Computed values

| formula | case | functional | remark | result |
|---|---|---|---|---|
| AsH3 adsorbed on θ-TaN(0001) terminated by a complete layer of NH at the sites of the next N | undissociated, 1.12 molecules/nm² | r2SCAN+rVV10 | an idealized termination | shortest non-bonded adsorbate As to surface H distance 2.87 angstrom; largest Δr(As–H) upon adsorption 0.004 angstrom |
| AsEt3 adsorbed on α-cristobalite SiO2(101) with 4.9 single silanols per nm² | undissociated, 0.61 molecules/nm² | r2SCAN+rVV10 | - | shortest non-bonded adsorbate As to surface H distance 2.32 angstrom; largest Δr(As–C) upon adsorption -0.016 angstrom |
| TiN(111) with 1 ML O on the next N sites, H on 1/3 of the O, and adsorbed AsH3 | undissociated, 1.08 molecules/nm² | r2SCAN+rVV10 | an idealized termination | shortest non-bonded adsorbate As to surface H distance 2.54 angstrom; largest Δr(As–H) upon adsorption -0.006 angstrom |